Compound, Case, Method, Remark, Mean reaction energy between zero coverage and this coverage [eV]
"bare ZrN(100) following oxygen adsorption, 28.6 × 10¹⁴ cm⁻² O added", "reaction O(g) → O(surface), 0.84 nm² cell", RPBE//r2SCAN+rVV10, "not checked against measurements; a rebuilt layer, which a real surface needn't reach; its electronic state is in doubt; the slab may be too thin", -5.73